First-principles data

Formula; Space group; Case; Method; Sn isomer shift relative to CaSnO3 or SnO2 [mm/s]; Sn quadrupole splitting [mm/s]; V_zz(Sn) [×10²¹ V/m²]; Quadrupole asymmetry parameter for tin
ZnSnSbP; Cc; 119Sn Mössbauer parameters; r2SCAN+rVV10; 1.82; 0.16; -1.83; 0.66
SrSn2Cl6·5H2O; C2/c; 119Sn Mössbauer parameters; r2SCAN+rVV10; 3.98; 0.84; -9.75; 0.46
Sc5Rh4Sn; P4/mmm; 119Sn Mössbauer parameters; r²SCAN; 1.98; 1.43; -17.3; 0.00
Sr2PdSnO6; P2_1/c; 119Sn Mössbauer parameters; r²SCAN; 0.17; -0.06; 0.61; 0.80
RhSnSb; P2_1/c; 119Sn Mössbauer parameters; r²SCAN; 2.16; 1.79; -21.4; 0.25
Sr4SnSi3; Pmm2; 119Sn Mössbauer spectrum; r²SCAN; 1.87; 1.58; -18.1; 0.57
Sc6SnSi2Se3; C2/m; 119Sn Mössbauer parameters; r²SCAN; 2.02; -0.87; 9.27; 0.92
TiPd9Sn2; P4/mmm; 119Sn Mössbauer parameters; r²SCAN; 1.70; -0.05; 0.64; 0.00
AgPdSnS4; Imma; 119Sn Mössbauer parameters; r²SCAN; 1.34; 0.62; -7.41; 0.15
Tl2FeSnCl6; P-1; 119Sn Mössbauer parameters; r2SCAN+rVV10; 4.31; -0.16; 1.73; 0.74
Rh2SnP; P21/c; 119Sn Mössbauer spectrum; r²SCAN; 1.74; -1.04; 11.1; 0.90
LaMgSnBi; Pmmm; 119Sn Mössbauer parameters; r2SCAN+rVV10; 2.38; -1.82; 19.4; 0.92
Ba2SnGeSe5; Cmc2_1; 119Sn Mössbauer parameters; r2SCAN+rVV10; 3.27; 0.75; -9.00; 0.11
MgRuSn; I4mm; 119Sn Mössbauer spectrum; r²SCAN; 1.72; 0.74; -8.91; 0.00
Rb3Pu3SnTe8; R-3m; 119Sn Mössbauer parameters; r2SCAN+rVV10; 2.36; 0.20; -2.46; 0.00
Cs2MnSnSe4; Fddd; 119Sn Mössbauer parameters; r2SCAN+rVV10; 1.47; 0.12; -1.35; 0.74